Computed values

In the lab, unstrained Rh2O3 (I, R-3c) shows a band gap of 1.4 eV. Calculations on alpha-rhodium(III) oxide (+3% biaxial strain parallel to (0001)) with PBE yield a computed E_gap of 0.28 eV.

With PET-OMat-S (machine-learned potential), we obtain for InGaPAs (space group R3m) a V/N of 25.1 A^3/atom.